DFT results

## Ba<sub>2</sub>SnAl in R3m, No. 160
PBEsol results
heat of formation: -0.4 eV/atom

## Cu3AlGa2Te6 in Cm, Cm order with 40% unlike pairs
r²SCAN+D3(BJ)-ATM results
remark: doubtful: it includes the strain energy of another functional's geometry
heat of formation: -0.3 eV/atom

## cinnabar (HgS) in P3221
HSE06+D3(BJ) results
heat of formation: -0.3 eV/atom
observed: formation enthalpy = -58.2 kJ/mol (α (cinnabar), 298 K)

## Pd2SSe in P-4m2
r2SCAN results
heat of formation: -0.4 eV/atom

## SnHg<sub>4</sub>S<sub>5</sub> in P3m1, No. 156
PBEsol results
heat of formation: -0.2 eV/atom

## MnCoGa in I4mm, No. 107
r2SCAN results
heat of formation: -0.3 eV/atom

## Ag3Sn5 in Pmmm
optB88-vdW results
remark: doubtful: it includes the strain energy of another functional's geometry
heat of formation: 0.1 eV/atom

## Ba<sub>2</sub>SrNb<sub>3</sub>O<sub>9</sub> in Cmmm, No. 65
SevenNet-l3i5 (machine-learned potential) results
heat of formation: -2.8 eV/atom

## MgRuCuZn in Pmmm, No. 47
PBEsol results
heat of formation: 0.0 eV/atom

## Cr<sub>3</sub>Se<sub>4</sub> in R-3, No. 148
MACE-MPA-0 (machine-learned potential) results
heat of formation: -0.4 eV/atom

## BaSrH2Br4 in P1, P1 order with 58% unlike pairs
PET-OMat-S (machine-learned potential) results
heat of formation: -1.7 eV/atom

## Cd<sub>2</sub>Ge<sub>2</sub>PBi<sub>2</sub>As in P1, No. 1, 50% unlike-species pairs, P1 ordering
SevenNet-l3i5 (machine-learned potential) results
heat of formation: 0.0 eV/atom